DFT results

| crystal | case | theory | remark | co-adsorption energy of the two reactant molecules (negative if bound) [eV] | relative energy of the separated products (separated reactants = 0) [eV] | rxn energy (sep. reactants → sep. products, best site found) [eV] | energy change on forming the adsorbed products from the separated reactants [eV] |
|---|---|---|---|---|---|---|---|
| α-cristobalite SiO2(101) surface with 4.9 single silanols/nm² | etch step (*O)3Si(OH) + H2O(g) + NH3(g) → (*O)2Si(OH)2 + *OH + NH3(g) (H2O breaking the Si-O back bond, with NH3 as the proton's relay), 1.63 nm² cell | r²SCAN+rVV10 | not checked against measurements | -1.36 | 0.11 | -0.16 | -0.60 |